First-principles data

Crystal	Symmetry	Functional	Result	lab value
LaScIn	P4/nmm, tetragonal	r2SCAN	magnetisation 0.14 T; spin polarisation at Fermi level 79 %	-
Sr3Ti2RuO9	P-3m1, trigonal	r2SCAN	magnetisation 0.13 T; spin polarisation at Fermi level -100 %	-
V4Fe2N	Fd-3m	r2SCAN	magnetisation 0.62 T; spin polarisation at Fermi level 37 %	-
Cu3Mn4ThO12	Im-3	r²SCAN+U	magnetisation 0.64 T; spin polarisation at Fermi level 100 %	saturation moment per atom 0.47 μB (perovskite-like, powder, neutron diffraction)
Ba5AuO	C2/c, monoclinic	r2SCAN	magnetisation 0.008 T; spin polarisation at Fermi level 16 %	-
MgPtTaO6	P42nm, tetragonal	r2SCAN	magnetisation 0.12 T; spin polarisation at Fermi level -79 %	-
La5YIn3	P63/mcm, hexagonal	r2SCAN	magnetisation 0.087 T; spin polarisation at Fermi level 44 %	-
CrMn2FeN	P4/mmm, tetragonal	r2SCAN	magnetisation 1.24 T; spin polarisation at Fermi level -36 %	-
EuNiOSe	P4/nmm, tetragonal	r2SCAN	magnetisation 0.85 T; spin polarisation at Fermi level 93 %	-
BaBiOsO6	P312, trigonal	r2SCAN	magnetisation 0.077 T; spin polarisation at Fermi level 100 %	-
YBiPuO2	I4mm, tetragonal	r2SCAN	magnetisation 0.55 T; spin polarisation at Fermi level 73 %	-
AgCuF3	P4/mbm, tetragonal	r2SCAN	magnetisation 0.19 T; spin polarisation at Fermi level -100 %	-
Co3Ni13	Amm2, orthorhombic	r2SCAN	magnetisation 1.04 T; spin polarisation at Fermi level -79 %	-
Na3Ni2PtO6	C2/m, monoclinic	r²SCAN+U	magnetisation 0.28 T; spin polarisation at Fermi level 100 %	-
SrMn2Al9	P6/mmm, hexagonal	r2SCAN	magnetisation 0.19 T; spin polarisation at Fermi level -40 %	-
KLi2CeBr6	R3, rhombohedral	r²SCAN+U	magnetisation 0.038 T	-